DFT results

Calculations on KCu4O3 in P4/mmm with PBEsol yield a frequency of the lowest Γ-point optical mode (negative values denote imaginary frequencies) of -76.56 1/cm.